ZrBeGe in P63/mmc, no. 194 by PBEsol -> λ_ep⟨(ħω)²⟩ 119 meV², ω_log 26.1 meV
SrAl2Si2 in P-3m1, no. 164 by PBEsol -> λ_ep⟨(ħω)²⟩ 158 meV², ω_log 20.3 meV
PtAg in P-6m2 by PBEsol -> λ_ep⟨(ħω)²⟩ 45 meV², ω_log 13.7 meV
TlCu4Se3 in P4/mmm, no. 123 by PBEsol -> λ_ep⟨(ħω)²⟩ 41 meV², ω_log 8.4 meV
tetragonal HfH2 by PBEsol -> λ_ep⟨(ħω)²⟩ 796 meV², ω_log 16.4 meV
ReZn6 in Fm-3m by PBEsol -> λ_ep⟨(ħω)²⟩ 57 meV², ω_log 15.4 meV
HfCuSiAs in P4/nmm, no. 129 by PBEsol -> λ_ep⟨(ħω)²⟩ 145 meV², ω_log 22.3 meV
YbIn3 in Pm-3m, no. 221 by PBEsol -> λ_ep⟨(ħω)²⟩ 27 meV², ω_log 9.9 meV
Ni3S2 in R32, no. 155 by PBEsol -> λ_ep⟨(ħω)²⟩ 136 meV², ω_log 26.3 meV
Pd3AuH in Pm-3m, no. 221 by PBEsol -> λ_ep⟨(ħω)²⟩ 229 meV², ω_log 18.2 meV
Nb2ReTc in Fm-3m by PBEsol -> λ_ep⟨(ħω)²⟩ 100 meV², ω_log 22.7 meV, thermodynamic critical field μ₀H_c(T = 0 K) 0 mT
Nb2MoB2 in P4/mbm, no. 127 by PBEsol -> λ_ep⟨(ħω)²⟩ 334 meV², ω_log 31.4 meV
Pd5GaI2 in I4/mmm, no. 139 by PBEsol -> λ_ep⟨(ħω)²⟩ 27 meV², ω_log 7.8 meV
rock-salt ScAs by PBEsol -> λ_ep⟨(ħω)²⟩ 85 meV², ω_log 23.3 meV
LiMgPtSb in F-43m, no. 216 by PBEsol -> λ_ep⟨(ħω)²⟩ 55 meV², ω_log 11.2 meV
CaAu2 in Imma, no. 74 by PBEsol -> λ_ep⟨(ħω)²⟩ 29 meV², ω_log 6.6 meV
TiP-type HfAs by PBEsol -> λ_ep⟨(ħω)²⟩ 62 meV², ω_log 12.9 meV, thermodynamic critical field μ₀H_c(T = 0 K) 0 mT
Heusler Cu2HfAl by PBEsol -> λ_ep⟨(ħω)²⟩ 91 meV², ω_log 12.1 meV
La3AlCl3 in Pm-3m, no. 221 by PBEsol -> λ_ep⟨(ħω)²⟩ 48 meV², ω_log 14.0 meV
ThTe in Pm-3m by PBEsol -> λ_ep⟨(ħω)²⟩ 18 meV², ω_log 12.2 meV
Pd4PtAlI2 in I4/mmm, no. 139 by PBEsol -> λ_ep⟨(ħω)²⟩ 26 meV², ω_log 8.9 meV
L11 PdAg by PBEsol -> λ_ep⟨(ħω)²⟩ 36 meV², ω_log 15.1 meV
LuTi3H8 in Pm-3m, no. 221 by PBEsol -> λ_ep⟨(ħω)²⟩ 722 meV², ω_log 17.6 meV
CaLaSb in I4/mmm, no. 139 by PBEsol -> λ_ep⟨(ħω)²⟩ 38 meV², ω_log 10.6 meV